## Nb2CN (space group P-6m2), Cl substituting for C, 1 in 8
HSE06 hybrid DFT results
mean density of states in a window of roughly ±0.4 eV centred on EF: 0.271 states/eV per atom